Q: What does GGA-PBEsol give for HfTi3 (Imm2) (-2.4% uniaxial strain along [100])?
A: The maximum first-shell bond length around titanium is 3.011 Å and the average transverse strain is 0.752 %.

Q: What does GGA-PBE give for orthorhombic CoGe<sub>3</sub>Pd<sub>2</sub>Ti<sub>3</sub> (Amm2) (-1% uniaxial strain parallel to [001])?
A: The maximum first-shell bond length around titanium is 3.076 Å and the average transverse strain is 0.359 %.